Compound & Symmetry & Functional & Formation enthalpy [eV per atom] & measured \\
\hline
Li$_6$VCl$_8$ & Fm$\bar{3}$m & r2SCAN & -2.0 & - \\
copper(II) sulfate (CuSO$_4$) & C2/c & r²SCANh & -1.3 & CuSO4 (Pnma): formation enthalpy -771.4 kJ/mol (298 K) \\
YbBeO$_2$ & I$\bar{4}$2d & r2SCAN & -2.8 & - \\
Lu6TeO12 & R-3 & r2SCAN & -3.4 & - \\
ordered K$_{1.25}$Na$_{0.75}$S & I$\bar{4}$2m & HSEsol & -1.1 & - \\
Cs$_4$Pb$_3$P$_4$S$_{15}$ & P1 & r2SCAN & -0.8 & - \\
Ba$_2$MnRu$_3$As$_4$ & P4/nmm & r2SCAN & -0.9 & - \\
LiVN & P4/nmm & r2SCAN & -0.7 & - \\